SrScZn2Ga2 (No. 164) / r²SCAN / unsigned quadrupole coupling constant (QCC) of Sc: 4.30 MHz / position of the highest-frequency peak in the scandium NQR spectrum: 0.921 MHz / electric field gradient (EFG) Vzz at zinc nuclei: 5.52 ×10²¹ V/m² / EFG asymmetry parameter η at the Zn site: 0.00 / unsigned quadrupole coupling constant (QCC) of Zn: 16.3 MHz / position of the highest-frequency peak in the zinc NQR spectrum: 4.89 MHz
CaPtZn2 (No. 63) / r²SCAN / unsigned quadrupole coupling constant (QCC) of Zn: 8.05 MHz / position of the highest-frequency peak in the zinc NQR spectrum: 2.27 MHz
Mg30CoCrO32 (P4/mmm) / r²SCAN+U / unsigned quadrupole coupling constant (QCC) of Cr: 16.6 MHz / position of the highest-frequency peak in the chromium NQR spectrum: 8.31 MHz
Sc2Co2Zn (No. 15) / r²SCAN / unsigned quadrupole coupling constant (QCC) of Co: 19.1 MHz / position of the highest-frequency peak in the cobalt NQR spectrum: 4.02 MHz / electric field gradient (EFG) Vzz at zinc nuclei: -6.86 ×10²¹ V/m² / EFG asymmetry parameter η at the Zn site: 0.43 / unsigned quadrupole coupling constant (QCC) of Zn: 20.2 MHz / position of the highest-frequency peak in the zinc NQR spectrum: 5.87 MHz